| Compound | Space group | System | Functional | Remark | Result |
|---|---|---|---|---|---|
| Ti6Ni2N | C2/m | - | DFT (LDA) | - | mean density of states in a window of roughly ±0.2 eV centred on E_F 0.880 states/eV per atom |
| Sc2PTe2 | R-3m | atomically thin sheet, 2 layers thick | DFT (LDA) | - | mean density of states in a window of roughly ±0.2 eV centred on E_F 0.519 states/eV per atom |
| Ca2MgNi2 | Immm | - | OFR2 | - | mean density of states in a window of roughly ±0.2 eV centred on E_F 0.491 states/eV per atom |
| La2PdAl6 | P-3m1 | (10-10) slab, 21.0-Å-thick slab | DFT-HSE06 | - | mean density of states in a window of roughly ±0.2 eV centred on E_F 0.461 states/eV per atom |
| Pd5BiSe2 | I4/mmm | - | DFT (LDA) | - | mean density of states in a window of roughly ±0.2 eV centred on E_F 0.531 states/eV per atom |
| Y3RhAl3Sn2 | P-62m | (10-10) slab, 6.2-Å-thick slab | DFT-PBEsol | - | mean density of states in a window of roughly ±0.2 eV centred on E_F 0.733 states/eV per atom |
| Ta6CrRu | I4/mmm | - | vdW-DF-cx | - | mean density of states in a window of roughly ±0.2 eV centred on E_F 0.644 states/eV per atom |
| CaRhSb2 | P4/nmm | (100) slab, 8.6-Å-thick slab | BLYP | doubtful | mean density of states in a window of roughly ±0.2 eV centred on E_F 0.374 states/eV per atom |
| Y2Ni3B6 | Cmmm | (010) slab, 8.6-Å-thick slab | MS-PBEl | - | mean density of states in a window of roughly ±0.2 eV centred on E_F 0.530 states/eV per atom |
| Ba2Sr3Pd | Immm | - | BEEF-vdW | - | mean density of states in a window of roughly ±0.2 eV centred on E_F 0.974 states/eV per atom |
| Al2VO5 | Cmcm | (001) slab, 14.3-Å-thick slab | vdW-DF-cx | - | mean density of states in a window of roughly ±0.2 eV centred on E_F 0.199 states/eV per atom; electron spin polarization in an energy window around E_F 100 %; maximum spin magnetic moment on a single atom 1.057 μB |
| ordered W0.5Mo0.5GeSi | P4/mmm | (110) slab, 4.6-Å-thick slab | DFT-r2SCAN | - | mean density of states in a window of roughly ±0.2 eV centred on E_F 0.755 states/eV per atom |
| NiAlNO | P4/nmm | (101) slab, 12.5-Å-thick slab | DFT-HSE06 | - | mean density of states in a window of roughly ±0.2 eV centred on E_F 0.095 states/eV per atom |
| Ru3Co2Ni2 | Cm | - | DFT-HSE06 | - | mean density of states in a window of roughly ±0.2 eV centred on E_F 0.533 states/eV per atom; electron spin polarization in an energy window around E_F -19.49 %; maximum spin magnetic moment on a single atom 2.205 μB |
| Fe2CoNi3 | Cmmm | (010) slab, 5.2-Å-thick slab | DFT-HSE06 | - | mean density of states in a window of roughly ±0.2 eV centred on E_F 0.350 states/eV per atom; maximum spin magnetic moment on a single atom 3.422 μB |
| Ta2Nb2CrN5 | I4mm | (110) slab, 8.6-Å-thick slab | DFT-r2SCAN | not the ground state | mean density of states in a window of roughly ±0.2 eV centred on E_F 0.269 states/eV per atom; electron spin polarization in an energy window around E_F 4.87 %; maximum spin magnetic moment on a single atom 3.074 μB |